RPBE predicts that the Ni adatom on Ni/Si-terminated δ-Ni2Si(001) (lowest-energy termination, no surface reconstruction) (remark: not checked against measurements; this ideal face wouldn't be stable in equilibrium) has an effective formation energy (against the bulk, stoichiometric crystal at 300 °C) of -0.21 eV. r2SCAN predicts that a C_O-H_i pair in baddeleyite (ZrO2) (charge -1, at a 4-fold site of O, C1 symmetry, atom: the defect's H, with 1 C and 3 Zr as neighbours) (remark: the structure may be metastable in r2SCAN) has an on-site force constant (stiffest axis, with all other atoms held) of 30.5 eV/Å², an on-site force constant (middle axis, with all other atoms held) of 3.69 eV/Å², an on-site force constant (softest axis, with all other atoms held) of 1.49 eV/Å² and a harmonic zero-point energy with H less that with D of 80 meV. LDA gives polar orthorhombic (Pca21) ZrO2 with Lu on 12.5% of the cation sites and Nb on 12.5% of the cation sites (0 GPa, one Zr24Lu4Nb4O64 quasirandom supercell, spatially uniform +P to −P switching, tetragonal pathway) (remark: the same calculation in r2SCAN+rVV10 missed its lab check; real films switch at far lower fields) an intrinsic coercive field from the path's steepest slope (forward) of 9.5 MV/cm and an intrinsic coercive field from the path's steepest slope (backward) of 10.1 MV/cm. PBEsol on r2SCAN geometries gives an extra Ga atom in amorphous SiOₓ with x = 1.5 (Fermi level at mid-gap) (remark: not checked against measurements; the glass is a bond-switching model) a most stable charge state of 1 e. r2SCAN+rVV10//rev-vdW-DF2 predicts that PFO(ads) → PF(ads) + O(ads) on the Rh(211) surface (remark: not checked against measurements; the slab's lower magnetic state isn't used) has a reaction energy (each species adsorbed separately) of -0.46 eV. rev-vdW-DF2 gives *Al(C2H5)2F → *Al(C2H5)2 + *F on the Al/Ir-terminated IrAl(110) facet (remark: this method missed its lab check) an activation barrier from the adsorbed reactant of 1.09 eV and an energy of the transition state relative to the gas-phase reactant of -1.17 eV. r2SCAN+rVV10 predicts that BuNH2 adsorbed on amorphous HfO2 with 6.7 OH per nm² (adsorbed without dissociation, 0.84/nm²) (remark: not checked against measurements; one small patch, and a learned potential made the glass) has an adsorption energy (negative if bound) of -1.51 eV. HSE06 on r2SCAN geometries predicts that a Zn atom (bonded to 4 O; 2.60 Å from the defect) at an O vacancy holding one H (charge +1; as H on metal; the missing O was bonded to 3 In and 1 Zn; nearest metals In at 1.9 Å, In at 2.5 Å, Zn at 2.6 Å, In at 2.7 Å and In at 3.3 Å) in amorphous In-Ga-Zn oxide (In:Ga:Zn = 2:1:1) (remark: such values missed their lab check; a learned potential made the glass; includes a lasting rearrangement of the glass) has a quadrupole coupling C_Q of ⁶⁷Zn of -30.2 MHz. rev-vdW-DF2//r2SCAN+rVV10 gives the etch step (*Si)SiCl3 + H(g) → *Si• + SiHCl3(g) (H• breaking the last Si-Si back bond; once the site has reacted with 2 Cl2) on Si0.5Ge0.5(100)-(2×1), with one Cl on each dimer atom (1.22 nm² cell) (remark: r2SCAN+rVV10 missed its lab check on barriers; includes the strain of a crowded layer; one random arrangement of the alloy; semilocal DFT tends to lower or remove radicals' barriers; the saddle covers only part of the step) an activation barrier (from the adsorbed state) of 0.29 eV, a transition-state energy (relative to the separated reactants) of 0.22 eV and an overall barrier (largest rise from any state to a later one, desorption included) of 0.29 eV. LAK on r2SCAN geometries gives an O atom (bonded to 4 Zn; 2.96 Å from the defect) at interstitial H (charge -1; as H on metal; nearest metals Zn at 1.6 Å, Zn at 2.7 Å, Zn at 2.8 Å, Zn at 3.0 Å and Zn at 3.2 Å) in a-Ga-Zn-O (cation ratio Ga:Zn = 1:5) (remark: such values missed their lab check; a learned potential made the glass; usually not the lowest form at this charge; includes a lasting rearrangement of the glass) a quadrupole coupling C_Q of ¹⁷O of -1.38 MHz. optB88-vdW//rev-vdW-DF2 predicts that HCN* → CH* + N* on the Ni/Si-terminated NiSi(010) surface (lattice parameters b < a < c) (remark: not checked against measurements) has a reaction energy (each species adsorbed separately) of -0.76 eV. r2SCAN gives an In atom (bonded to 5 O and 1 H; to 6 O without the defect; 2.03 Å from the defect) at an O vacancy holding one H (charge -1; as H on metal; the missing O was bonded to 2 In and 1 Zn; nearest metals In at 1.9 Å, Zn at 2.1 Å, In at 2.2 Å, In at 3.2 Å and Zn at 3.6 Å) in amorphous In-Zn oxide (In:Zn = 1:1) (remark: not checked against measurements; a learned potential made the glass; the structure isn't a minimum in HSE06; it may ionize in a larger cell; metals trap two of the electrons, and in HSE06 such forms are almost never as stable as charge +1; without the cell's charged background, about 0.2 eV higher per unit of positive charge; with the core hole its sign may differ) an initial-state In 1s binding-energy shift (relative to its element's mean in the defect-free film) of -0.05 eV and an initial-state In 1s binding-energy shift (relative to the same atom without the defect) of 0.59 eV.